Calculated properties

crystal & symmetry & theory & absorption cross section per particle volume (C$_{abs}$/V) for a small sphere immersed in water, 400 to 700 nm [μm²/μm³] & absorption cross section per particle volume (C$_{abs}$/V) for a small sphere immersed in water, 700 to 1350 nm [μm²/μm³] \\
\hline
Cu$_2$Mg$_5$Sr & #71 & r²SCAN & 21 & 3.1 \\